Relaxed structures from a DFT study of W(NtBu)2(NMe2)2 adsorbed on bare rutile SnO2(110)

They can include metastable forms and reference structures, such as a clean host or a free molecule. Learned potentials proposed many of the starting structures, and made any amorphous part.

A slab (C12H30N4O128Sn64W), relaxed in r2SCAN+rVV10 with the first 96 atoms held:
239
Lattice="14.4465 0 0 -6.2327 11.8843 0 0 0 37" pbc="T T F"
O 7.221 0 5
O 10.054 1.485 5
O 12.886 2.971 5
O 1.272 4.456 5
O 4.105 5.942 5
O 6.937 7.428 5
O 9.77 8.913 5
O -1.844 10.399 5
Sn 8.637 0.743 6.164
Sn 11.47 2.228 6.164
Sn -0.144 3.714 6.164
Sn 2.689 5.199 6.164
Sn 5.521 6.685 6.164
Sn 8.354 8.17 6.164
Sn -3.26 9.656 6.164
Sn -0.428 11.141 6.164
O 12.449 0.361 6.285
O 4.825 1.125 6.286
O 0.835 1.846 6.285
O 7.658 2.61 6.286
O 3.668 3.332 6.285
O 10.491 4.096 6.286
O 6.5 4.817 6.285
O -1.123 5.581 6.286
O 9.333 6.303 6.285
O 1.709 7.067 6.286
O -2.281 7.788 6.285
O 4.542 8.552 6.286
O 0.552 9.274 6.285
O 7.374 10.038 6.286
O 3.384 10.759 6.285
O -4.24 11.523 6.286
Sn 14.444 0 6.57
Sn 2.83 1.486 6.57
Sn 5.663 2.971 6.57
Sn 8.495 4.457 6.57
Sn 11.328 5.942 6.57
Sn -0.286 7.428 6.57
Sn 2.546 8.913 6.57
Sn 5.379 10.399 6.57
O 7.221 0 7.616
O 10.054 1.485 7.616
O 12.886 2.971 7.616
O 1.272 4.456 7.616
O 4.105 5.942 7.616
O 6.938 7.427 7.616
O 9.77 8.913 7.616
O -1.844 10.398 7.616
O 14.444 0.001 8.556
O 2.83 1.486 8.556
O 5.663 2.971 8.556
O 8.495 4.457 8.556
O 11.328 5.943 8.556
O -0.286 7.428 8.556
O 2.546 8.914 8.556
O 5.379 10.399 8.556
Sn 7.221 0 9.634
Sn 10.053 1.486 9.634
Sn 12.886 2.971 9.634
Sn 1.272 4.457 9.634
Sn 4.105 5.942 9.634
Sn 6.937 7.428 9.634
Sn 9.77 8.914 9.634
Sn -1.844 10.399 9.634
O 5.194 0.421 9.744
O 12.08 1.065 9.745
O 8.027 1.907 9.744
O 0.466 2.55 9.745
O 10.859 3.393 9.744
O 3.299 4.036 9.745
O -0.755 4.878 9.744
O 6.131 5.521 9.745
O 2.078 6.364 9.744
O 8.964 7.007 9.745
O 4.91 7.849 9.744
O -2.65 8.492 9.745
O 7.743 9.335 9.744
O 0.182 9.978 9.745
O -3.871 10.82 9.744
O 3.015 11.463 9.745
Sn 1.414 0.743 9.898
Sn 4.247 2.229 9.898
Sn 7.079 3.714 9.898
Sn 9.912 5.2 9.898
Sn -1.702 6.685 9.898
Sn 1.13 8.171 9.898
Sn 3.963 9.656 9.898
Sn 6.795 11.142 9.898
O 14.444 0 11.166
O 2.83 1.486 11.166
O 5.663 2.971 11.166
O 8.495 4.457 11.166
O 11.328 5.942 11.166
O -0.286 7.428 11.166
O 2.546 8.913 11.166
O 5.379 10.399 11.166
O 10.061 1.482 11.711
O -1.525 2.974 11.734
O 4.078 5.913 11.726
O 6.946 7.422 11.71
O -4.673 8.917 11.726
O -1.847 10.399 11.729
O 0.982 11.882 11.72
O 1.279 4.442 11.755
Sn 5.513 6.681 12.949
Sn 8.64 0.741 12.974
Sn 11.481 2.234 12.971
Sn 8.356 8.166 12.987
Sn -3.256 9.652 13.006
Sn -0.43 11.135 12.999
O 12.414 0.416 13.142
O 4.858 1.062 13.147
O 7.7 2.551 13.116
Sn -0.12 3.724 13.068
O 10.521 4.036 13.134
O 6.475 4.877 13.142
Sn 2.663 5.182 13.069
O 4.573 8.495 13.12
O 0.522 9.334 13.149
O 7.398 9.967 13.119
O 3.351 10.819 13.145
O -4.205 11.461 13.145
Sn 2.835 1.479 13.23
O 0.812 1.89 13.188
Sn 5.679 2.969 13.225
O 3.646 3.377 13.184
O -1.092 5.527 13.153
O 9.305 6.362 13.155
O 1.734 7.008 13.157
O -2.316 7.846 13.151
Sn 2.549 8.908 13.246
Sn 5.375 10.394 13.245
Sn 8.205 11.87 13.212
Sn 8.5 4.455 13.253
Sn -3.114 5.936 13.253
Sn -0.286 7.426 13.254
O 7.221 0.014 14.328
O 10.044 1.498 14.313
O 12.856 2.983 14.335
O 4.125 5.984 14.304
O 6.929 7.426 14.315
O 9.76 8.919 14.343
O -1.842 10.398 14.361
O 1.263 4.448 14.454
O 5.76 2.925 15.237
O 8.192 11.796 15.215
O 2.867 1.415 15.271
O 8.508 4.444 15.281
O 11.334 5.921 15.279
O -0.31 7.459 15.274
O 2.555 8.923 15.267
O 5.375 10.365 15.268
Sn 7.22 0.015 16.308
Sn 10.056 1.475 16.292
Sn 12.873 2.979 16.317
O 3.367 4.076 16.332
Sn 4.106 5.963 16.277
Sn 6.941 7.411 16.296
Sn 9.76 8.913 16.33
Sn -1.835 10.383 16.36
Sn 1.357 0.709 16.546
O 12.049 1.101 16.502
O 0.397 2.533 16.499
O 2.132 6.314 16.544
O 5.213 0.387 16.615
O 8.067 1.847 16.646
Sn 4.297 2.262 16.575
O 10.877 3.312 16.641
Sn 1.329 4.389 16.591
O 6.1 5.571 16.591
O 8.931 7.055 16.598
O 4.958 7.794 16.621
O -2.703 8.545 16.631
O 7.761 9.261 16.631
O 0.173 10.059 16.62
O -3.85 10.784 16.603
O 2.983 11.519 16.591
Sn 7.096 3.719 16.73
O -0.724 4.789 16.664
Sn 9.918 5.194 16.732
Sn -1.694 6.665 16.716
Sn 1.141 8.162 16.689
Sn 3.957 9.651 16.728
Sn 6.77 11.12 16.687
O -0.002 0.014 17.823
O 2.717 1.696 17.808
O 5.628 2.972 17.866
O 8.491 4.471 17.912
O -3.111 5.934 17.904
O -0.289 7.46 17.877
O 2.548 8.89 17.893
O 5.362 10.433 17.9
H 12.632 1.646 18.747
H 2.993 5.928 18.732
H -2.331 10.982 18.715
N 1.751 4.18 18.793
H 3.899 4.352 18.775
C 3.018 4.898 19.116
H 12.593 3.388 19.232
H 0.691 5.986 19.239
H -4.628 10.167 19.202
H -0.283 4.517 19.308
C 0.697 4.93 19.526
H 4.488 0.522 19.618
C 12.449 2.353 19.558
W 1.966 2.045 19.687
C -2.42 11.553 19.69
N 2.466 0.054 19.925
H 11.403 2.264 19.866
C -4.621 10.801 20.113
N 0.304 1.982 20.243
H 3.098 4.982 20.2
H -5.642 11.106 20.296
H 6.821 11.753 20.338
H -2.052 10.847 20.445
H 0.88 4.848 20.6
C 13.392 1.983 20.716
N 3.073 2.603 20.94
H -4.255 10.168 20.932
C 13.032 0.564 21.179
H 5.433 3.582 21.515
H 12.022 0.565 21.594
H -0.981 3.98 21.58
C -1.231 2.963 21.88
H 13.725 0.227 21.951
H 4.295 4.845 22.01
H 4.948 1.154 22.152
H 12.178 2.953 22.217
C 3.552 2.816 22.278
C 4.68 3.854 22.256
H 3.332 0.703 22.724
H -0.591 2.68 22.716
C 4.107 1.47 22.771
H 1.966 4.193 22.812
H 1.64 2.506 23.233
C 2.414 3.273 23.19
H 5.152 3.912 23.238
H 4.45 1.567 23.803
H 2.784 3.457 24.201

A slab (C12H30N4O128Sn64W), relaxed in r2SCAN+rVV10 with the first 96 atoms held:
239
Lattice="14.4465 0 0 -6.2327 11.8843 0 0 0 37" pbc="T T F"
O 7.221 0 5
O 10.054 1.485 5
O 12.886 2.971 5
O 1.272 4.456 5
O 4.105 5.942 5
O 6.937 7.428 5
O 9.77 8.913 5
O -1.844 10.399 5
Sn 8.637 0.743 6.164
Sn 11.47 2.228 6.164
Sn -0.144 3.714 6.164
Sn 2.689 5.199 6.164
Sn 5.521 6.685 6.164
Sn 8.354 8.17 6.164
Sn -3.26 9.656 6.164
Sn -0.428 11.141 6.164
O 12.449 0.361 6.285
O 4.825 1.125 6.286
O 0.835 1.846 6.285
O 7.658 2.61 6.286
O 3.668 3.332 6.285
O 10.491 4.096 6.286
O 6.5 4.817 6.285
O -1.123 5.581 6.286
O 9.333 6.303 6.285
O 1.709 7.067 6.286
O -2.281 7.788 6.285
O 4.542 8.552 6.286
O 0.552 9.274 6.285
O 7.374 10.038 6.286
O 3.384 10.759 6.285
O -4.24 11.523 6.286
Sn 14.444 0 6.57
Sn 2.83 1.486 6.57
Sn 5.663 2.971 6.57
Sn 8.495 4.457 6.57
Sn 11.328 5.942 6.57
Sn -0.286 7.428 6.57
Sn 2.546 8.913 6.57
Sn 5.379 10.399 6.57
O 7.221 0 7.616
O 10.054 1.485 7.616
O 12.886 2.971 7.616
O 1.272 4.456 7.616
O 4.105 5.942 7.616
O 6.938 7.427 7.616
O 9.77 8.913 7.616
O -1.844 10.398 7.616
O 14.444 0.001 8.556
O 2.83 1.486 8.556
O 5.663 2.971 8.556
O 8.495 4.457 8.556
O 11.328 5.943 8.556
O -0.286 7.428 8.556
O 2.546 8.914 8.556
O 5.379 10.399 8.556
Sn 7.221 0 9.634
Sn 10.053 1.486 9.634
Sn 12.886 2.971 9.634
Sn 1.272 4.457 9.634
Sn 4.105 5.942 9.634
Sn 6.937 7.428 9.634
Sn 9.77 8.914 9.634
Sn -1.844 10.399 9.634
O 5.194 0.421 9.744
O 12.08 1.065 9.745
O 8.027 1.907 9.744
O 0.466 2.55 9.745
O 10.859 3.393 9.744
O 3.299 4.036 9.745
O -0.755 4.878 9.744
O 6.131 5.521 9.745
O 2.078 6.364 9.744
O 8.964 7.007 9.745
O 4.91 7.849 9.744
O -2.65 8.492 9.745
O 7.743 9.335 9.744
O 0.182 9.978 9.745
O -3.871 10.82 9.744
O 3.015 11.463 9.745
Sn 1.414 0.743 9.898
Sn 4.247 2.229 9.898
Sn 7.079 3.714 9.898
Sn 9.912 5.2 9.898
Sn -1.702 6.685 9.898
Sn 1.13 8.171 9.898
Sn 3.963 9.656 9.898
Sn 6.795 11.142 9.898
O 14.444 0 11.166
O 2.83 1.486 11.166
O 5.663 2.971 11.166
O 8.495 4.457 11.166
O 11.328 5.942 11.166
O -0.286 7.428 11.166
O 2.546 8.913 11.166
O 5.379 10.399 11.166
O 7.249 0.013 11.731
O 12.855 2.95 11.725
O 1.275 4.46 11.707
O 4.107 5.952 11.721
O 6.934 7.437 11.73
O 9.76 8.918 11.725
O -1.845 10.4 11.713
O 10.057 1.48 11.754
Sn -0.153 3.712 12.948
Sn 2.689 5.2 12.978
Sn 5.526 6.688 13.004
Sn 8.35 8.168 13.009
Sn -3.259 9.657 12.982
Sn -0.422 11.149 12.964
Sn 8.66 0.756 13.063
O 4.854 1.068 13.143
O 0.81 1.91 13.125
Sn 11.443 2.214 13.068
O 3.637 3.394 13.14
O 6.464 4.88 13.137
O -1.092 5.527 13.133
O 9.302 6.367 13.139
O 1.733 7.002 13.134
O -2.315 7.852 13.135
O 0.512 9.333 13.127
O -4.197 11.467 13.126
Sn 0.012 0.005 13.219
O 12.426 0.409 13.178
O 7.688 2.559 13.165
O 10.514 4.04 13.168
Sn 11.328 5.943 13.246
Sn -0.292 7.429 13.247
O 4.57 8.492 13.152
Sn 2.535 8.909 13.222
O 7.405 9.98 13.159
Sn 5.377 10.396 13.231
O 3.356 10.809 13.165
Sn 2.833 1.49 13.254
Sn 5.663 2.973 13.251
Sn 8.491 4.462 13.253
O -1.532 2.997 14.302
O 1.268 4.451 14.308
O 4.099 5.938 14.328
O -4.671 8.923 14.337
O -1.841 10.401 14.323
O 0.962 11.876 14.323
O 6.94 7.422 14.368
O 10.053 1.461 14.453
O 2.498 8.885 15.231
O -6.146 11.877 15.229
O 2.83 1.496 15.282
O 5.65 2.981 15.274
O 8.451 4.522 15.272
O -3.122 5.979 15.265
O -0.303 7.437 15.271
O 5.388 10.357 15.265
Sn 7.2 0.017 16.298
Sn -1.562 3.007 16.273
Sn 1.275 4.449 16.289
Sn 4.091 5.95 16.308
Sn -4.677 8.928 16.32
Sn -1.844 10.398 16.306
O 12.145 1.131 16.424
Sn 6.932 7.43 16.375
O 10.908 3.356 16.481
O 4.906 7.82 16.543
Sn 6.848 11.188 16.543
O 2.928 11.455 16.54
O 5.206 0.362 16.608
Sn 10.095 1.434 16.588
O 8.04 1.833 16.587
O 0.433 2.616 16.604
O 3.264 4.098 16.611
O -0.71 4.837 16.591
O 2.093 6.298 16.591
O 8.944 7.092 16.646
O -2.682 8.56 16.619
O 7.765 9.317 16.578
Sn 3.898 9.642 16.592
O 0.148 10.041 16.624
O -3.835 10.773 16.636
Sn 1.426 0.762 16.737
Sn 4.248 2.237 16.73
Sn 7.08 3.703 16.709
Sn 9.916 5.196 16.684
O 6.067 5.584 16.659
Sn -1.713 6.688 16.727
Sn 1.104 8.158 16.703
O 2.577 8.853 17.849
O 5.302 10.607 17.78
O 14.399 0.01 17.859
O 2.828 1.506 17.914
O 5.673 2.963 17.899
O 8.525 4.418 17.879
O 11.33 5.909 17.888
O -0.296 7.434 17.902
H 6.59 8.052 18.592
N 10.411 1.238 18.801
H 12.295 2.233 18.881
H 10.872 3.337 18.876
H 8.395 0.679 19.154
H 8.69 2.443 19.21
C 11.264 2.382 19.225
H 8.361 9.543 19.316
H 5.015 8.126 19.446
C 9.092 1.457 19.462
H 1.147 9.876 19.538
C 6.082 8.283 19.597
W 5.086 11.175 19.749
N 6.385 9.593 20.023
H 2.641 7.963 20.229
C 7.8 9.768 20.241
H 11.305 2.406 20.311
H 6.502 7.517 20.26
N 3.602 10.408 20.26
H 9.213 1.388 20.546
H 8.031 10.794 20.51
C 1.203 10.245 20.562
H 1.016 11.32 20.581
H 8.166 9.082 21.017
N 12.045 0.221 21.062
H -1.019 2.587 21.225
C 2.749 8.393 21.226
H 0.427 9.755 21.154
C 2.582 9.916 21.151
H 0.072 1.199 21.257
H 3.732 8.138 21.628
C -0.67 1.752 21.834
H 1.985 7.968 21.88
C 12.609 0.839 22.23
H 11.136 2.447 22.354
C 2.735 10.544 22.535
H 2.621 11.627 22.476
H -0.187 2.161 22.724
H 7.688 11.045 22.696
H 3.722 10.322 22.946
C 11.533 1.642 22.974
H 1.975 10.152 23.215
C 6.883 11.61 23.162
H 10.709 0.991 23.267
H 6.072 10.922 23.404
H 11.961 2.09 23.872
H 13.493 0.165 24.087

A slab (C12H30N4O128Sn64W), relaxed in r2SCAN+rVV10 with the first 96 atoms held:
239
Lattice="14.4465 0 0 -6.2327 11.8843 0 0 0 37" pbc="T T F"
O 7.221 0 5
O 10.054 1.485 5
O 12.886 2.971 5
O 1.272 4.456 5
O 4.105 5.942 5
O 6.937 7.428 5
O 9.77 8.913 5
O -1.844 10.399 5
Sn 8.637 0.743 6.164
Sn 11.47 2.228 6.164
Sn -0.144 3.714 6.164
Sn 2.689 5.199 6.164
Sn 5.521 6.685 6.164
Sn 8.354 8.17 6.164
Sn -3.26 9.656 6.164
Sn -0.428 11.141 6.164
O 12.449 0.361 6.285
O 4.825 1.125 6.286
O 0.835 1.846 6.285
O 7.658 2.61 6.286
O 3.668 3.332 6.285
O 10.491 4.096 6.286
O 6.5 4.817 6.285
O -1.123 5.581 6.286
O 9.333 6.303 6.285
O 1.709 7.067 6.286
O -2.281 7.788 6.285
O 4.542 8.552 6.286
O 0.552 9.274 6.285
O 7.374 10.038 6.286
O 3.384 10.759 6.285
O -4.24 11.523 6.286
Sn 14.444 0 6.57
Sn 2.83 1.486 6.57
Sn 5.663 2.971 6.57
Sn 8.495 4.457 6.57
Sn 11.328 5.942 6.57
Sn -0.286 7.428 6.57
Sn 2.546 8.913 6.57
Sn 5.379 10.399 6.57
O 7.221 0 7.616
O 10.054 1.485 7.616
O 12.886 2.971 7.616
O 1.272 4.456 7.616
O 4.105 5.942 7.616
O 6.938 7.427 7.616
O 9.77 8.913 7.616
O -1.844 10.398 7.616
O 14.444 0.001 8.556
O 2.83 1.486 8.556
O 5.663 2.971 8.556
O 8.495 4.457 8.556
O 11.328 5.943 8.556
O -0.286 7.428 8.556
O 2.546 8.914 8.556
O 5.379 10.399 8.556
Sn 7.221 0 9.634
Sn 10.053 1.486 9.634
Sn 12.886 2.971 9.634
Sn 1.272 4.457 9.634
Sn 4.105 5.942 9.634
Sn 6.937 7.428 9.634
Sn 9.77 8.914 9.634
Sn -1.844 10.399 9.634
O 5.194 0.421 9.744
O 12.08 1.065 9.745
O 8.027 1.907 9.744
O 0.466 2.55 9.745
O 10.859 3.393 9.744
O 3.299 4.036 9.745
O -0.755 4.878 9.744
O 6.131 5.521 9.745
O 2.078 6.364 9.744
O 8.964 7.007 9.745
O 4.91 7.849 9.744
O -2.65 8.492 9.745
O 7.743 9.335 9.744
O 0.182 9.978 9.745
O -3.871 10.82 9.744
O 3.015 11.463 9.745
Sn 1.414 0.743 9.898
Sn 4.247 2.229 9.898
Sn 7.079 3.714 9.898
Sn 9.912 5.2 9.898
Sn -1.702 6.685 9.898
Sn 1.13 8.171 9.898
Sn 3.963 9.656 9.898
Sn 6.795 11.142 9.898
O 14.444 0 11.166
O 2.83 1.486 11.166
O 5.663 2.971 11.166
O 8.495 4.457 11.166
O 11.328 5.942 11.166
O -0.286 7.428 11.166
O 2.546 8.913 11.166
O 5.379 10.399 11.166
O 7.249 0.013 11.731
O 12.855 2.95 11.724
O 1.275 4.46 11.707
O 4.107 5.952 11.721
O 6.934 7.437 11.73
O 9.76 8.918 11.725
O -1.845 10.4 11.713
O 10.057 1.48 11.754
Sn -0.153 3.713 12.947
Sn 2.689 5.2 12.978
Sn 5.526 6.688 13.004
Sn 8.351 8.169 13.008
Sn -3.259 9.657 12.983
Sn -0.422 11.149 12.965
Sn 8.66 0.756 13.062
O 4.854 1.068 13.143
O 0.81 1.91 13.126
Sn 11.443 2.214 13.068
O 3.636 3.394 13.141
O 6.464 4.88 13.137
O -1.092 5.527 13.133
O 9.302 6.367 13.139
O 1.733 7.003 13.135
O -2.315 7.852 13.135
O 0.512 9.333 13.127
O -4.197 11.467 13.127
Sn 0.012 0.004 13.219
O 12.426 0.409 13.178
O 7.688 2.559 13.165
O 10.513 4.04 13.168
Sn 11.328 5.943 13.245
Sn -0.292 7.43 13.247
O 4.57 8.493 13.152
Sn 2.535 8.91 13.222
O 7.405 9.98 13.159
Sn 5.377 10.396 13.232
O 3.357 10.809 13.165
Sn 2.833 1.49 13.255
Sn 5.663 2.973 13.251
Sn 8.491 4.462 13.253
O -1.532 2.998 14.3
O 1.268 4.45 14.308
O 4.099 5.937 14.327
O -4.672 8.923 14.337
O -1.841 10.402 14.325
O 0.962 11.877 14.325
O 6.941 7.423 14.367
O 10.052 1.461 14.453
O 2.498 8.887 15.231
O -6.146 11.873 15.231
O 2.83 1.496 15.282
O 5.651 2.981 15.274
O 8.45 4.522 15.272
O -3.122 5.981 15.265
O -0.304 7.438 15.27
O 5.388 10.356 15.266
Sn 7.201 0.019 16.3
Sn -1.562 3.007 16.271
Sn 1.275 4.448 16.288
Sn 4.09 5.951 16.307
Sn -4.678 8.93 16.32
Sn -1.844 10.398 16.307
O 12.145 1.131 16.413
Sn 6.932 7.43 16.374
O 10.906 3.358 16.474
O 4.907 7.821 16.54
Sn 6.846 11.188 16.546
O 2.929 11.458 16.547
O 5.206 0.362 16.61
Sn 10.096 1.436 16.588
O 8.042 1.834 16.596
O 0.432 2.616 16.604
O 3.264 4.099 16.611
O -0.71 4.838 16.59
O 2.092 6.298 16.589
O 8.943 7.093 16.645
O -2.682 8.56 16.619
O 7.763 9.316 16.585
Sn 3.898 9.643 16.593
O 0.149 10.041 16.623
O -3.836 10.773 16.637
Sn 1.426 0.762 16.737
Sn 4.247 2.237 16.73
Sn 7.08 3.704 16.71
Sn 9.915 5.198 16.681
O 6.067 5.585 16.66
Sn -1.713 6.688 16.727
Sn 1.104 8.158 16.701
O 2.579 8.848 17.847
O 5.3 10.611 17.784
O 14.397 0.012 17.861
O 2.827 1.507 17.914
O 5.671 2.964 17.9
O 8.523 4.425 17.878
O 11.33 5.907 17.887
O -0.295 7.435 17.901
H 6.549 8.054 18.606
N 10.441 1.257 18.8
H 10.992 3.338 18.843
H 12.367 2.171 18.855
H 8.409 0.785 19.184
C 11.345 2.37 19.201
H 8.776 2.533 19.222
H 8.31 9.562 19.336
H 4.962 8.132 19.436
C 9.142 1.534 19.477
H 1.104 9.952 19.456
C 6.027 8.28 19.603
W 5.056 11.181 19.754
N 6.334 9.584 20.044
H 2.543 8.012 20.195
N 3.55 10.44 20.236
H 11.395 2.408 20.287
H 6.431 7.507 20.268
C 7.749 9.751 20.27
C 1.142 10.325 20.48
H 0.976 11.403 20.491
H 9.275 1.469 20.56
H 7.98 10.765 20.579
H 8.114 9.034 21.018
N 12.006 0.21 21.085
H 0.341 9.853 21.054
C 2.5 9.971 21.104
C 2.634 8.445 21.192
H -0.989 2.529 21.287
H 0.059 1.111 21.369
H 3.602 8.175 21.62
H 1.846 8.04 21.829
C -0.689 1.688 21.914
C 12.55 0.812 22.271
H 11.128 2.469 22.343
H 2.539 11.689 22.422
C 2.631 10.604 22.489
H -0.229 2.088 22.82
H 7.553 10.972 22.775
H 3.603 10.365 22.924
C 11.474 1.65 22.975
H 10.619 1.027 23.236
H 1.847 10.231 23.151
C 6.757 11.569 23.22
H 5.916 10.913 23.444
H 11.884 2.083 23.89
H 13.361 0.114 24.152

A slab (C12H30N4O128Sn64W), relaxed in r2SCAN+rVV10 with the first 96 atoms held:
239
Lattice="14.4465 0 0 -6.2327 11.8843 0 0 0 37" pbc="T T F"
O 7.221 0 5
O 10.054 1.485 5
O 12.886 2.971 5
O 1.272 4.456 5
O 4.105 5.942 5
O 6.937 7.428 5
O 9.77 8.913 5
O -1.844 10.399 5
Sn 8.637 0.743 6.164
Sn 11.47 2.228 6.164
Sn -0.144 3.714 6.164
Sn 2.689 5.199 6.164
Sn 5.521 6.685 6.164
Sn 8.354 8.17 6.164
Sn -3.26 9.656 6.164
Sn -0.428 11.141 6.164
O 12.449 0.361 6.285
O 4.825 1.125 6.286
O 0.835 1.846 6.285
O 7.658 2.61 6.286
O 3.668 3.332 6.285
O 10.491 4.096 6.286
O 6.5 4.817 6.285
O -1.123 5.581 6.286
O 9.333 6.303 6.285
O 1.709 7.067 6.286
O -2.281 7.788 6.285
O 4.542 8.552 6.286
O 0.552 9.274 6.285
O 7.374 10.038 6.286
O 3.384 10.759 6.285
O -4.24 11.523 6.286
Sn 14.444 0 6.57
Sn 2.83 1.486 6.57
Sn 5.663 2.971 6.57
Sn 8.495 4.457 6.57
Sn 11.328 5.942 6.57
Sn -0.286 7.428 6.57
Sn 2.546 8.913 6.57
Sn 5.379 10.399 6.57
O 7.221 0 7.616
O 10.054 1.485 7.616
O 12.886 2.971 7.616
O 1.272 4.456 7.616
O 4.105 5.942 7.616
O 6.938 7.427 7.616
O 9.77 8.913 7.616
O -1.844 10.398 7.616
O 14.444 0.001 8.556
O 2.83 1.486 8.556
O 5.663 2.971 8.556
O 8.495 4.457 8.556
O 11.328 5.943 8.556
O -0.286 7.428 8.556
O 2.546 8.914 8.556
O 5.379 10.399 8.556
Sn 7.221 0 9.634
Sn 10.053 1.486 9.634
Sn 12.886 2.971 9.634
Sn 1.272 4.457 9.634
Sn 4.105 5.942 9.634
Sn 6.937 7.428 9.634
Sn 9.77 8.914 9.634
Sn -1.844 10.399 9.634
O 5.194 0.421 9.744
O 12.08 1.065 9.745
O 8.027 1.907 9.744
O 0.466 2.55 9.745
O 10.859 3.393 9.744
O 3.299 4.036 9.745
O -0.755 4.878 9.744
O 6.131 5.521 9.745
O 2.078 6.364 9.744
O 8.964 7.007 9.745
O 4.91 7.849 9.744
O -2.65 8.492 9.745
O 7.743 9.335 9.744
O 0.182 9.978 9.745
O -3.871 10.82 9.744
O 3.015 11.463 9.745
Sn 1.414 0.743 9.898
Sn 4.247 2.229 9.898
Sn 7.079 3.714 9.898
Sn 9.912 5.2 9.898
Sn -1.702 6.685 9.898
Sn 1.13 8.171 9.898
Sn 3.963 9.656 9.898
Sn 6.795 11.142 9.898
O 14.444 0 11.166
O 2.83 1.486 11.166
O 5.663 2.971 11.166
O 8.495 4.457 11.166
O 11.328 5.942 11.166
O -0.286 7.428 11.166
O 2.546 8.913 11.166
O 5.379 10.399 11.166
O 10.024 1.474 11.731
O 12.886 2.971 11.713
O 1.282 4.453 11.725
O 4.107 5.934 11.73
O 6.934 7.419 11.721
O 9.766 8.911 11.707
O -1.814 10.421 11.724
O 7.217 0.007 11.754
Sn -3.252 9.658 12.947
Sn 11.463 2.221 12.965
Sn -0.146 3.714 12.982
Sn 2.691 5.202 13.009
Sn 5.515 6.682 13.004
Sn 8.353 8.171 12.978
O 12.419 0.418 13.143
Sn 8.614 0.731 13.063
O 0.791 1.904 13.126
O 10.529 4.038 13.127
O -1.09 5.519 13.135
O 9.308 6.368 13.134
O 1.739 7.003 13.14
O -2.313 7.844 13.133
O 4.577 8.491 13.137
O 7.405 9.976 13.141
Sn -0.402 11.157 13.068
O -4.216 11.461 13.126
O 4.848 1.077 13.178
Sn 2.815 1.482 13.219
O 7.685 2.562 13.166
Sn 5.664 2.974 13.232
O 3.636 3.39 13.159
Sn 8.506 4.461 13.222
O 6.471 4.878 13.151
Sn -3.113 5.941 13.247
Sn -0.287 7.428 13.246
O 0.528 9.33 13.167
O 3.353 10.812 13.164
Sn 2.55 8.909 13.253
Sn 5.378 10.398 13.251
Sn 8.208 11.88 13.255
O 10.079 1.494 14.325
O 12.883 2.969 14.324
O 1.266 4.447 14.337
O 6.942 7.433 14.327
O -4.673 8.919 14.308
O -1.874 10.373 14.301
O 4.101 5.948 14.368
O 7.221 0.025 14.453
O 2.74 1.495 15.229
O 8.543 4.485 15.231
O 5.653 3.014 15.265
O -3.102 5.933 15.271
O -0.284 7.391 15.265
O 2.59 8.85 15.273
O 5.39 10.39 15.274
O 8.211 11.875 15.282
Sn 10.073 1.468 16.299
Sn 12.885 2.972 16.307
Sn 1.272 4.442 16.32
Sn 6.95 7.42 16.307
Sn 9.766 8.922 16.288
Sn -1.844 10.364 16.272
O 5.128 0.355 16.417
Sn 4.109 5.941 16.375
O 8.111 1.914 16.544
Sn 4.193 2.183 16.542
O 6.135 5.551 16.541
O 0.134 10.013 16.479
Sn 7.177 0.051 16.588
O 12.067 1.124 16.61
O 0.43 2.598 16.638
O 10.893 3.329 16.623
Sn 7.143 3.728 16.592
O 3.276 4.054 16.58
O -0.724 4.811 16.618
O 2.097 6.278 16.645
O 8.949 7.072 16.591
O -2.695 8.533 16.591
O 7.777 9.272 16.61
O -3.838 10.754 16.604
O 2.999 11.537 16.593
Sn 1.401 0.724 16.737
Sn 9.937 5.213 16.703
Sn -1.693 6.683 16.727
O 4.974 7.786 16.659
Sn 1.126 8.173 16.683
Sn 3.96 9.668 16.71
Sn 6.794 11.133 16.73
O 5.738 2.763 17.78
O 8.464 4.519 17.848
O 2.876 1.474 17.86
O -3.11 5.936 17.902
O -0.289 7.462 17.888
O 2.517 8.949 17.879
O 5.369 10.407 17.9
O 8.213 11.864 17.914
H 4.469 5.323 18.594
N 6.843 0.24 18.801
H 0.104 10.033 18.862
H -1.295 11.169 18.868
H 8.867 0.757 19.17
H 2.303 10.884 19.219
C -0.269 10.995 19.214
H 2.695 3.834 19.317
H 6.047 5.243 19.441
H 9.908 3.448 19.503
C 1.919 11.877 19.471
C 4.98 5.091 19.597
W 5.96 2.193 19.749
N 4.671 3.784 20.025
N 7.453 2.947 20.249
C 3.255 3.616 20.246
H 8.444 5.381 20.21
H 4.566 5.861 20.26
H -0.314 10.965 20.3
H 10.031 2.003 20.546
H 3.02 2.594 20.523
C 9.857 3.08 20.528
H 8.024 0.061 20.555
H 2.891 4.311 21.014
N 5.232 1.272 21.069
C 8.488 3.427 21.13
H 10.645 3.56 21.112
C 8.34 4.952 21.208
H -2.407 10.8 21.249
H 2.751 0.316 21.277
H 7.364 5.218 21.619
H 9.116 5.366 21.855
C -2.743 11.643 21.855
C 4.668 0.663 22.241
H -0.104 10.927 22.357
H 8.443 1.715 22.455
C 8.341 2.8 22.515
H 3.363 2.344 22.711
H -3.226 11.246 22.75
H 7.36 3.032 22.936
C -0.491 11.735 22.979
C 4.175 1.783 23.172
H 9.111 3.183 23.188
H 6.572 0.496 23.268
H 4.989 2.472 23.399
H -0.919 11.29 23.88
H 3.808 1.35 24.104
